When the band of the rock of CH3 bonded to O (2 modes per cell) at the reacting site after the step O-HfCl3* + MeOH → O-HfCl2(OMe)* + HCl (earlier: HfCl4 binds at O-H and loses Cl as HCl) on α-cristobalite SiO2(101) with 4.9 single silanols per nm² (1.6 nm² cell) is calculated with DFT-PBEsol (remark: not checked against measurements; the product may have lower forms; rough, from few k-points), the infrared intensity per cell, sum of the two in-plane polarizations is 120 km/mol.